{"compound": "Ba₂ZrNbO₆", "space_group": "#123", "method": "PBE", "remark": "without LO-TO splitting", "highest-frequency Γ mode without LO–TO splitting [1/cm]": 616}
{"compound": "NaCl-type HfC", "method": "PBEsol", "remark": "without LO-TO splitting", "highest-frequency Γ mode without LO–TO splitting [1/cm]": 457}